Computed values

Calculations on Al5InSb6 (C222) with PBEsol yield a lowest optical phonon frequency at Γ (imaginary shown as negative) of 47.20 cm⁻¹, a mean phonon thermal conductivity κph at a temperature of 300 K of 17.34 W/(m K) and a Tr(κL)/3 at 300 K with zero isotopic mass variance of 17.49 W/(m K).

Calculations on SrCaF2 (R-3m) with r²SCAN+rVV10 yield a DOS near EF (about ±0.2 eV) of 0.425 states/eV per atom and a mean Fermi speed of 2.311 10⁵ m/s.

With r2SCAN, we obtain for Mo2V (C2/m) a calculated bandgap of 0.00 eV.

Calculations on Mn3Si (Fm-3m) (-3.6% uniaxial strain parallel to [001]) with vdW-DF-cx yield a DOS near EF (about ±0.2 eV) of 1.125 states/eV per atom, a mean Fermi speed of 1.749 10⁵ m/s, a spin polarization P close to the Fermi level of 56.19 % and a largest on-site spin moment of 2.024 μ_B. As measured, unstrained Mn3Si (Heusler type, Fm-3m) has an ordered moment of 0.2 μB (for Mn, Mn II site, approximate).

With r2SCAN, we obtain for Zn6Cu2Ag2LuLa (Imm2) (+1.6% (010) biaxial strain) a lattice constant a of 5.308 Å, a b-axis length of 8.495 Å, a c of 9.335 Å, a density of 8.276 g/cc, an average nearest-neighbour interatomic distance of 2.653 Å and a shortest Lu–neighbor distance in the first coordination shell of 2.979 Å.

Calculations on HfPd6Zn (P4/mmm) (+0.75% biaxial strain in the (001) plane) with r2SCAN yield a lattice strain Δd/d0 of the (001) planes of -1.139 %.

With MACE-MPA-0 (machine-learned potential), we obtain for WMo4C5 (P-6m2) a Voigt–Reuss–Hill shear modulus of 166.2 GPa, an isotropic Young's modulus in the Voigt–Reuss–Hill (VRH) scheme of 436.6 GPa, an elastic constant C11 of 602.7 GPa, an elastic constant C12 of 238.9 GPa, an elastic constant C13 of 263.4 GPa and an elastic constant C33 of 800.1 GPa.

With HISS+SOC, we obtain for Sn3Si5GeC3 (Cm) (+1.5% biaxial strain in the (001) plane) a volume of 18.3 Å³/atom.

With PET-OMat-S+D3(BJ) (machine-learned potential), we obtain for TeS2 (P-3m1) (+3% biaxial strain in the (0001) plane, other dimensions held) a strain energy per atom of 15.11 meV atom⁻¹ and a half-trace of the in-plane stress tensor (compression negative) of 3.101 GPa.

Calculations on RbAsH2 (Imm2) with PBE0 yield a calculated bandgap of 3.06 eV.

With PBEsol, we obtain for VRu2Hg (Fm-3m) (at 10 GPa) a lowest optical phonon frequency at Γ (imaginary shown as negative) of 141.7 cm⁻¹.

With PBEsol, we obtain for HfTiSi2S8 (I-4m2) (-2.25% uniaxial strain along [100], other dimensions held) a lowest optical phonon frequency at Γ (imaginary shown as negative) of -68.27 cm⁻¹.